compound & space group & theory & average distance from the Si site to its first coordination shell [Å] \\
\hline
SiTe3O & Cm & rev-vdW-DF2 & 2.673 \\
AuCuSi4Sn4 & C2, monoclinic & DFT (PBE) & 3.130 \\